Simulation summary

crystal, space group, method, remark, energy of mixing from TaAs and NbAs in the I41md structure [meV/atom]
ordered Ta0.75Nb0.25As, C2, r²SCAN+rVV10, doubtful: it includes the strain energy of another functional's geometry, -0.865